{"formula": "Ni4LuP2", "sg": "#136", "xc": "r2SCAN", "unsigned quadrupole coupling constant (QCC) of Ni [MHz]": 6.07, "highest zero-field quadrupole resonance frequency of the Ni nuclei [MHz]": 3.06, "electric field gradient (EFG) Vzz at phosphorus nuclei [×10²¹ V/m²]": 1.78, "EFG asymmetry (P)": 0.45}